First-principles data

1. bixbyite indium sesquioxide, Ga–O complex (Ga_In–O_i), charge +1, spin 1/2, on the In site with 6 O at a mean 2.19 Å, about C1 symmetry, nucleus: In with 5 O at 2.07 to 2.20 Å, 2.96 Å from the atom with the most spin: r2SCAN on HSE06 geometries (remark: the isotropic part lacks core polarization) isotropic part of the ¹¹⁵In hyperfine interaction -14.0 MHz, axial component of the ¹¹⁵In hyperfine tensor, (A∥ − a_iso)/2 2.67 MHz